Simulation summary

Compound & Space group & Case & Theory & Theoretical smallest direct gap [eV] \\
\hline
CsPbTlCl6 & P312 & -1% biaxial strain in the (11-20) plane & r²SCAN & 2.531 \\
Sn2HfSiO8 & Cmmm & - & HSE06 & 4.096 \\
InN$_2$Sc & No. 160 & +1.5% uniaxial strain along [0001] & r²SCANh & 2.231 \\
Al$_2$F$_7$K & No. 65 & - & HSE06 & 8.843 \\